Calculations on Tl2Ba2O5 (space group Ima2) ((001) biaxial strain, ε = +2.4%) with r2SCAN yield a lattice parameter a of 17.62 angstrom, a lattice parameter b of 6.434 angstrom, a c-axis lattice parameter of 5.932 angstrom, a mass density of 7.541 g/cm^3, a nearest-neighbor distance averaged over all atoms of 2.286 angstrom and a distance from barium to the closest atom in its first coordination shell of 2.683 angstrom.
With PBEsol, we obtain for Zn2Ni2La4BC (space group I4/mmm) a lattice parameter a of 7.525 angstrom, a c-axis lattice parameter of 7.408 angstrom, a mass density of 6.545 g/cm^3 and a nearest-neighbor distance averaged over all atoms of 2.426 angstrom.